DFT results

1. Ca5RhPd4 (P4/mmm), (110) surface plane, 9.9-Å-thick slab: PBEsol surface energy σ 0.89 J m⁻²
2. MgZrSb (P4/nmm), (100) surface plane, 10.8-Å-thick slab: SOGGA surface energy σ 1.34 J m⁻²